DFT results

monoclinic Y4Ga2O [P21/m] was studied in r²SCAN, where its ρλ figure of merit along the worst transport axis equals 79.4 ×10⁻¹⁶ Ω m² and its transport spin polarization P_t equals 6 %.
tetragonal Ca2Rh4ZnAs3 [P-4m2] was studied in r²SCAN, where its average QTAIM charge of Ca equals 1.43 e, its average QTAIM charge of Rh equals -0.56 e, its average QTAIM charge of Zn equals 0.33 e and its average QTAIM charge of As equals -0.31 e.
Within r²SCAN+rVV10, rhombohedral C21H30AuF6Sb [R3] is found to have an average QTAIM atomic volume of Au of 19.9 Å3, an average QTAIM atomic volume of C of 8.5 Å3, an average QTAIM atomic volume of Sb of 8.2 Å3, an average QTAIM atomic volume of H of 6.5 Å3 and an average QTAIM atomic volume of F of 16.3 Å3.
Na2ScInS4 [P2/m] was studied in r²SCAN, where its Sc–S nearest-neighbor distance equals 2.61 Å, its In–S nearest-neighbor distance equals 2.63 Å and its Na–S nearest-neighbor distance equals 2.85 Å.
Pd(AsF6)2 [P-1] was studied in r²SCAN+rVV10, where its band gap pressure coefficient equals -52.7 meV/GPa, its calculated bandgap volume deformation potential α_V equals 1.00 eV, its calculated change in the smallest direct energy gap per unit volumetric strain equals 0.99 eV and its hydrostatic bulk modulus equals 19.0 GPa.
Within HSE06, monoclinic Hg2O(NO3) [P21/c] is found to have a calculated E_g^dir of 2.56 eV, a calculated E_g (with SOC) of 2.58 eV and a calculated smallest same-k valence-to-conduction gap with SOC of 2.58 eV.
Within r²SCAN+rVV10 shifted to the HSE06 gap, monoclinic RbAgHfSeS2 [P21/m] is found to have a long-wavelength index of refraction of 2.50, an ε_∞ of 6.25, a refractive index n (λ = 589 nm) of 2.74, a double refraction at long wavelengths of 0.213, a double refraction for 589 nm light of 0.376 and a threshold energy for direct absorption of 1 per micrometer of 2.32 eV.
Ca2Cu4ZnGe3 [P-4m2] was studied in r²SCAN, where its color coordinate L* equals 81, its a* equals 0.00, its CIE b* equals 9 and its chroma (C*_ab) equals 9.
tetragonal BaRuIn2Ga [P4/mmm] was studied in r²SCAN, where its spectral reflectance R(λ) at 450 nm equals 47 %, its spectral reflectance R(λ) at 550 nm equals 45 %, its spectral reflectance R(λ) at 633 nm equals 48 % and its spectral reflectance R(λ) at 650 nm equals 46 %.
Within r²SCAN, orthorhombic Ho3Pd2Ga9 [Immm] is found to have a C44 of 76.1 GPa, a C55 of 66.4 GPa and a C66 of 63.3 GPa.
monoclinic Na3Dy2TmTe6 [C2/m] was studied in r²SCAN+rVV10 (remark: 4f levels left out), where its calculated E_g^dir equals 2.10 eV, its calculated E_g (with SOC) equals 1.14 eV and its calculated smallest same-k valence-to-conduction gap with SOC equals 1.96 eV.
orthorhombic La3GeC [Pmc21] was studied in r²SCAN, where its ħω_p equals 2.65 eV, its rms Fermi velocity ⟨v_F²⟩^(1/2) equals 3.25 ×10⁵ m/s, its product of resistivity and mean free path equals 24.3 ×10⁻¹⁶ Ω m², its lowest plasma frequency ω_p equals 2.25 eV, its ω_p,max equals 3.14 eV and its ρλ product along the best axis equals 17.3 ×10⁻¹⁶ Ω m².
Within r²SCAN+rVV10, triclinic C22H12Br4FeO2S16 [P1] is found to have a DOS at E_F of 0.11 per eV per atom.
tetragonal ordered In0.125Ga0.75Al0.125 [P4/mmm] was studied in r²SCAN, where its average QTAIM atomic volume of In equals 21.3 Å3, its average QTAIM atomic volume of Ga equals 19.0 Å3 and its average QTAIM atomic volume of Al equals 14.4 Å3.
Within r²SCAN+U, triclinic NiGaO3 [P-1] is found to have an electron density-of-states effective mass of 4.8 m0, an effective conduction band density of states (300 K) of 2.6e+20 per cm³, an energy separation to the next conduction band of the same spin of 0.31 eV, a m_h of 4.7 m0, a hole DOS mass m_dh of 10 m0 and an effective density of states at the valence band edge at 300 K of 8.5e+20 per cm³.
triclinic CrB6H16 [P-1] was studied in r²SCAN+rVV10, where its chromium site moment equals 2.77 μ_B.